Calculated properties

| formula | symmetry | case | method | result |
|---|---|---|---|---|
| BaCaMo2O8 | I-4 | - | r2SCAN | crystal density 4.622 g cm⁻³; average nearest-neighbour interatomic distance 1.913 angstrom; length of lattice vector a 5.443 angstrom; unit-cell edge length c 12.06 angstrom; average distance between Ba and its 8 nearest neighbours 2.690 angstrom; average distance between Ca and its 8 nearest neighbours 2.553 angstrom |
| ordered Sn0.4Si0.2Ge0.4 | R3m | - | r2SCAN | crystal density 5.068 g cm⁻³; average nearest-neighbour interatomic distance 2.521 angstrom; length of lattice vector a 4.237 angstrom; unit-cell edge length c 51.94 angstrom; average distance between Si and its 4 nearest neighbours 2.528 angstrom; average distance between Ge and its 4 nearest neighbours 2.581 angstrom |
| PbSiO4 | Cmmm | - | r2SCAN | crystal density 7.704 g cm⁻³; average nearest-neighbour interatomic distance 1.852 angstrom; length of lattice vector a 6.439 angstrom; cell parameter along the b axis 6.615 angstrom; unit-cell edge length c 3.029 angstrom; average Pb-site bond length (6 nearest neighbors) 2.139 angstrom |
| BaPt2Li4 | I4/mmm | - | r2SCAN | crystal density 7.509 g cm⁻³; average nearest-neighbour interatomic distance 2.684 angstrom; length of lattice vector a 6.595 angstrom; unit-cell edge length c 5.646 angstrom; average Li-site bond length (11 nearest neighbors) 2.893 angstrom |
| LaCu4In | F-43m | biaxially strained by -1% in the (001) plane | r2SCAN | crystal density 8.527 g cm⁻³; average nearest-neighbour interatomic distance 2.695 angstrom; shortest La–neighbor distance in the first coordination shell 3.038 angstrom; maximum distance from La to its first-shell neighbors 3.179 angstrom; out-of-plane strain ε⊥ for the (001) orientation 1.154 % |
| TiPdGe | P-6m2 | - | r2SCAN | crystal density 8.188 g cm⁻³; average nearest-neighbour interatomic distance 2.604 angstrom; length of lattice vector a 4.283 angstrom; unit-cell edge length c 2.897 angstrom; average Pd-site bond length (3 nearest neighbors) 2.473 angstrom |
| BaAl2SiSn | P3m1 | - | r2SCAN | crystal density 4.152 g cm⁻³; average nearest-neighbour interatomic distance 2.763 angstrom; length of lattice vector a 4.409 angstrom; unit-cell edge length c 8.032 angstrom; average Ba-site bond length (6 nearest neighbors) 3.415 angstrom |
| HgMg4STe4 | R3m | - | r2SCAN | crystal density 4.394 g cm⁻³; average nearest-neighbour interatomic distance 2.696 angstrom; length of lattice vector a 4.479 angstrom; unit-cell edge length c 54.83 angstrom; mean first-shell distance at the Mg site 2.721 angstrom |
| MoAl | Cmcm | - | r2SCAN | crystal density 6.755 g cm⁻³; average nearest-neighbour interatomic distance 2.603 angstrom; length of lattice vector a 2.730 angstrom; cell parameter along the b axis 10.07 angstrom; unit-cell edge length c 4.398 angstrom; average Al-site bond length (2 nearest neighbors) 2.603 angstrom |
| Zr6CuSn | Pm-3 | - | r2SCAN | crystal density 7.142 g cm⁻³; average nearest-neighbour interatomic distance 2.798 angstrom; length of lattice vector a 5.536 angstrom; average Cu-site bond length (12 nearest neighbors) 3.079 angstrom |
| MgCdHg2Te4 | Pm | - | HSE06 | crystal density 6.221 g cm⁻³; average nearest-neighbour interatomic distance 2.821 angstrom; length of lattice vector a 7.572 angstrom; cell parameter along the b axis 4.632 angstrom; unit-cell edge length c 7.977 angstrom; angle β between the conventional lattice vectors a and c 90.02 degrees |
| HfTi2PtAu2Al3 | Amm2 | - | r2SCAN | crystal density 10.26 g cm⁻³; average nearest-neighbour interatomic distance 2.595 angstrom; length of lattice vector a 4.015 angstrom; cell parameter along the b axis 11.54 angstrom; unit-cell edge length c 6.599 angstrom; average Pt-site bond length (9 nearest neighbors) 2.634 angstrom |
| CaMg2Se3 | Immm | - | r2SCAN | crystal density 4.023 g cm⁻³; average nearest-neighbour interatomic distance 2.742 angstrom; length of lattice vector a 3.959 angstrom; cell parameter along the b axis 5.700 angstrom; unit-cell edge length c 11.91 angstrom; average Se-site bond length (6 nearest neighbors) 2.821 angstrom |
| BaLa3Pd | Pm-3m | - | r2SCAN | crystal density 5.319 g cm⁻³; average nearest-neighbour interatomic distance 3.199 angstrom; length of lattice vector a 5.908 angstrom; average La-site bond length (2 nearest neighbors) 2.954 angstrom |
| Ag2PbSTe2 | Cmc21 | - | r2SCAN | crystal density 6.267 g cm⁻³; average nearest-neighbour interatomic distance 2.629 angstrom; length of lattice vector a 13.56 angstrom; cell parameter along the b axis 7.594 angstrom; unit-cell edge length c 7.311 angstrom; average Pb-site bond length (4 nearest neighbors) 2.772 angstrom |
| AuGa5Te8 | P-42m | - | r2SCAN | crystal density 5.966 g cm⁻³; average nearest-neighbour interatomic distance 2.639 angstrom; length of lattice vector a 5.957 angstrom; unit-cell edge length c 12.28 angstrom; average Au-site bond length (4 nearest neighbors) 2.726 angstrom |
| SrMgLa2 | Fm-3m | - | r2SCAN | crystal density 4.370 g cm⁻³; average nearest-neighbour interatomic distance 3.636 angstrom; length of lattice vector a 8.398 angstrom; average Sr-site bond length (8 nearest neighbors) 3.636 angstrom |
| La2Sr2S3OCl2 | Pm | - | PBEsol | crystal density 2.950 g cm⁻³; average nearest-neighbour interatomic distance 2.656 angstrom; length of lattice vector a 7.827 angstrom; cell parameter along the b axis 4.274 angstrom; unit-cell edge length c 10.89 angstrom; angle β between the conventional lattice vectors a and c 100.7 degrees |
| GaAlTe2Se | Cmc21 | - | r2SCAN+D3(BJ) | crystal density 5.324 g cm⁻³; average nearest-neighbour interatomic distance 2.509 angstrom; length of lattice vector a 3.988 angstrom; cell parameter along the b axis 20.87 angstrom; unit-cell edge length c 6.459 angstrom; average distance between Se and its 3 nearest neighbours 2.494 angstrom |
| PtSe2O8 | C2/m | - | HSE06+D3 | crystal density 4.840 g cm⁻³; average nearest-neighbour interatomic distance 1.680 angstrom; cell parameter along the b axis 7.245 angstrom; unit-cell edge length c 4.745 angstrom; angle β between the conventional lattice vectors a and c 101.4 degrees; average distance between Se and its 4 nearest neighbours 1.667 angstrom |
| B5PAs3Sb | R3m | - | r2SCAN | crystal density 5.066 g cm⁻³; average nearest-neighbour interatomic distance 2.054 angstrom; length of lattice vector a 3.419 angstrom; unit-cell edge length c 41.92 angstrom; average B-site bond length (4 nearest neighbors) 2.096 angstrom |
| CaHfZrIr2 | I-4m2 | - | r2SCAN | crystal density 10.40 g cm⁻³; average nearest-neighbour interatomic distance 2.786 angstrom; average distance between Hf and its 4 nearest neighbours 2.683 angstrom; average distance between Zr and its 4 nearest neighbours 2.683 angstrom |
| SrCdSbH | P3m1 | - | r2SCAN | crystal density 5.537 g cm⁻³; average nearest-neighbour interatomic distance 2.323 angstrom; length of lattice vector a 4.658 angstrom; unit-cell edge length c 5.152 angstrom; mean first-shell distance at the Cd site 1.890 angstrom |
| Rb2FCl | R-3m | - | HSE06 | crystal density 3.192 g cm⁻³; average nearest-neighbour interatomic distance 3.014 angstrom; length of lattice vector a 4.331 angstrom; unit-cell edge length c 21.65 angstrom; average Rb-site bond length (6 nearest neighbors) 3.091 angstrom |